DFT results

Ca<sub>3</sub>SbN (Pm-3m), uniaxial strain ∥ [110]: +2% by DFT (PBE) -> strain energy per atom 3.286 meV per atom, uniaxial stress (tension positive) 2.229 GPa